Calculated properties

DFT (PBEsol) predicts that CoPdGe2 (P21) (-2% isotropic strain within the (001) plane) has a lattice constant a of 4.665 Å, a lattice constant b of 4.631 Å, a lattice constant c of 5.122 Å, a density of 9.323 g/cm³, a mean distance to the nearest neighbour of 2.382 Å and a shortest distance from Pd to its first shell of neighbours of 2.464 Å.
DFT (PBE) gives NbZrO4 (P-4m2) (+0.5% isotropic strain within the (100) plane) a volume of 11.2 Å³ per atom.
r2SCAN+rVV10 gives molybdenum phosphide (MoP) (P-6m2) a density of states within about 0.2 eV of the Fermi level of 0.367 states/eV per atom, a mean Fermi velocity of 6.475 10⁵ m/s, a Drude plasma energy (mean over directions) of 5.541 eV, a Drude plasma energy (in the basal plane) of 5.214 eV, a Drude plasma energy (along c) of 6.143 eV and a resistivity times mean free path, ρλ (mean over directions) of 11.42 10⁻¹⁶ Ω m².
PBE+U predicts that AuV3O8 (P21/m) has a net moment of 0.00 μB per atom.
GFN1-xTB (tight binding) gives TiSi3Ge4 (P-43m) a lowest optical phonon at the zone centre (negative if imaginary) of 66.26 cm⁻¹.
DFT (LDA) gives Cd5PbSe6 (P-3m1) an energy of formation of -0.46 eV per atom.
WC gives NiFe (P4/nmm) (-2% isotropic strain within the (110) plane) a density of states within about 0.2 eV of the Fermi level of 0.937 states/eV per atom, a mean Fermi velocity of 2.938 10⁵ m/s, a spin polarisation near the Fermi level of -35.31 % and a largest spin moment on one atom of 2.525 μB. Experimentally, unstrained Fe0.5Ni0.5 (alloy, Fm-3m) has an ordered moment of 2.6 μB (for Fe, neutron diffraction and magnetometry).
Tersoff (force field) gives GeSi5 (C2/m) (-1% uniaxial strain along [001]) a volume of 20.3 Å³ per atom.
DFT (r2SCAN) predicts that PbSiGe2 (P-4m2) (on the lattice of SnSiGe2) (remark: without LO-TO splitting) has a top optical phonon of 376 cm⁻¹.
DFT (PBEsol) predicts that CdMg3Sn2O8 (Imm2) has a volume of 12.2 Å³ per atom.
DFT (r2SCAN) gives Ru2RhCo (Pmm2) (+3% isotropic strain within the (001) plane) a net moment of 0.00 μB per atom.
DFT (r2SCAN) gives TiVO4 (I-4m2) (+1.2% isotropic strain within the (001) plane) a density of states within about 0.2 eV of the Fermi level of 0.547 states/eV per atom, a spin polarisation near the Fermi level of 99.99 % and a largest spin moment on one atom of 0.866 μB.
DFT (PBE) gives YBiCr2O6 (R3) (on the lattice of BiSbCr2O6) a calculated band gap of 0.90 eV.
DFT (PBE) predicts that Pt3GeSi (Cmcm) (-3% isotropic strain within the (001) plane) has a volume of 15.5 Å³ per atom.
DFT (r2SCAN) predicts that MgCd2HgS4 (P1) (P1-type order, 67% pairs of dissimilar atoms) (remark: doubtful: it includes the strain energy of another functional's geometry) has an energy relative to the Cm order of -1.084 meV/atom.
vdW-DF-C09 gives HfNb3O8 (Pmmm) a density of states within about 0.4 eV of the Fermi level of 0.449 states/eV per atom.